Computed values

Formula	Space group	Case	Theory	Remark	Result
clean TiN(100) surface	-	O atom (bonded to Ti of the surface) of adsorbed atomic O, at a coverage of 0.86/nm²	r2SCAN+rVV10	a bond of the surface opens	bond length O-Ti (to the surface) 1.64 Å; height above the adsorbate-free surface's top heavy atom 2.1 Å
clean Cu(111) surface after uptake of 18.2 H atoms/nm²	-	in-plane supercell area: 0.66 nm2	rev-vdW-DF2//r2SCAN+rVV10	r2SCAN+rVV10 missed its lab check on level shifts	work function 4.97 eV; change in work function from the unmodified surface -0.09 eV
4H-CSi	-	Ag substituting for C, 4H polytype, C(h) site, q = +3, no phonon-carrier scattering, directionally averaged	HSE06 (partly with r2SCAN force constants) + T-matrix and Boltzmann transport	the same calculation in r2SCAN missed its lab check on dopants that give free carriers; the defect's scattering is probably a little low; rough, as it's largely extrapolated to long waves; from a small supercell, whose images affect the defect strongly	lattice thermal conductivity at 300 K (1e21 defects/cm³) 32.2 W/(m K)
SiF2I2* → SiFI2* + F* on the Si-terminated tetragonal WSi2(112) surface	-	-	r2SCAN+rVV10//rev-vdW-DF2	the same calculation in rev-vdW-DF2 missed its lab check; a lower path, on which other bonds change too, may exist	activation barrier from the adsorbed reactant 0.90 eV; energy of the transition state relative to the gas-phase reactant 0.34 eV
amorphous SiO2 with 4.1 OH per nm²	-	reaction O-H* + HfCpCl3 → O-HfCl3* + CpH (HfCpCl3 = trichloro(cyclopentadienyl)hafnium) at a full inhibitor layer of (dimethylamino)trimethylsilane (bound by SiMe3(NMe2) + H* → SiC3H9* + C2H7N; 2.8 per nm²), 1.45 nm² cell	r2SCAN+rVV10	not checked against measurements; one patch of a glass that a learned potential made; the slab has a lower form	reaction energy (from the separated reactants to the adsorbed products) 1.59 eV; reaction energy (from the separated reactants to the separated products) 0.49 eV
Ge in place of one Ir atom 4.4 Å below the Ir(111) surface	-	-	rev-vdW-DF2	this method missed its lab check on pure metals	substitution energy (Ge taken from solid Ge, Ir returned to solid Ir) 0.63 eV
CCHCH₂CO(ads) → CCHCHCO(ads) + H(ads) on the Ru(0001) surface	-	-	harmonic transition-state theory on rev-vdW-DF2	this method missed its lab check on barriers	log10 of the forward rate constant in s⁻¹ (200 °C) 10.9; log10 of the forward rate constant in s⁻¹ (300 °C) 11.2; log10 of the forward rate constant in s⁻¹ (400 °C) 11.5; log10 of the backward rate constant in s⁻¹ (300 °C, per site at unit coverages) 6.5
cation-codoped polar orthorhombic ZrO₂ containing Gd (12.5% of cation sites) and Nb (12.5% of cation sites)	-	σ = 0, single SQS configuration, Zr₂₄Gd₄Nb₄O₆₄	DFT (PBEsol)	not checked against measurements	lattice constant a 5.278 Å; lattice constant b 5.077 Å; lattice constant c 5.100 Å
O_i in a-In-Ga-Zn-O (In:Ga:Zn = 3:1:1)	-	O_a–O_b peroxo species when q = 0, r(O_a–In) = 2.23, 2.26 Å, r(O_b–In) = 2.08 Å, r(O_b–Ga) = 2.14 Å	HISS	a learned potential made the glass; not checked against measurements, and a related check on crystals missed; a single hole may be bound too weakly; one site in one model	effective correlation energy U -1.16 eV
transition state of the gas-phase reaction Hf(CH3O)(MeCp)2(CH3) + Si(OH)(NH2)3 → Hf(OSi(NH2)3)(CH3O)(MeCp)(CH3) + MeCpH	-	singlet path; second reactant: a molecular model of a silanol on nitride; surface modeled: silicon nitride; MeCpH: 1-methylcyclopentadiene	ωB97X-D3(BJ)	-	H-C distance (forming bond) 1.36 Å; H-C Mayer bond order (forming bond) 0.52
InGaZnO₄ (amorphous, 6.9 surface OH per nm²)	-	F atom (bonded to Ga of the surface; accepting an H bond from O) of reacted F2 (split into F (on Ga and Zn) and F (on Ga)), at a coverage of 0.86/nm²	r2SCAN on r2SCAN+rVV10 geometries	one small patch, and a learned potential made the glass; the surface is metastable, as it has a lower form; other products may be lower	Bader charge of F (ground state) -0.75 e; Bader charge of F (with the core hole, counting its charge) 0.02 e; adsorbate's gain of Bader electrons with the core hole (which overstates the charge transfer) 0.24
alpha-N₄Si₃	#159	B substituting for N, 2a site, CN = 3 (Si), d_avg = 1.73 Å	DFT (r2SCAN)	the spin is unsure	local moment on the B atom (charge +1, in its PAW sphere) 0.24 μB; local moment on the B atom (charge -1, in its PAW sphere) 0.32 μB
Cl solute at the Σ13 (431)/[1̄11] symmetrical tilt grain boundary of bcc Mo	-	1.01 nm² per solute atom	DFT (r2SCAN)	this method missed its lab check	segregation energy from a substitutional site in bulk Mo (negative if bound) (most stable site) -1.75 eV
In-Ga-Zn oxide (amorphous, 10:1:1 metal atomic ratio)	-	In atom (with a share of the trapped electrons; neighbours O at 2.12, 2.15 and 2.16 Å; nearest metal In at 2.87 Å; 1.53 Å from the defect) at an O vacancy (charge 0; the missing O was bonded to 3 In; nearest metals In at 1.5 Å, In at 1.9 Å, In at 2.6 Å, In at 3.0 Å and In at 3.5 Å)	DFT (r2SCAN)	such values missed their lab check, which had only other elements; a learned potential made the glass	quadrupole coupling C_Q of ¹¹⁵In -213 MHz; field-gradient asymmetry η 0.33
CH₃CHO on the Ru/Si-terminated CsCl-type RuSi(110) surface	-	-	rev-vdW-DF2	this method missed its lab check on binding energies	harmonic free energy of adsorption at 10 Pa (200 °C) 0.62 eV; harmonic free energy of adsorption at 10 Pa (300 °C) 0.90 eV; harmonic free energy of adsorption at 10 Pa (400 °C) 1.17 eV
Sb + S dissociation channel of the isolated SbS molecule	-	-	r2SCAN-D4//ωB97X-D3(BJ)	not checked against measurements	bond dissociation energy at 0 K 3.72 eV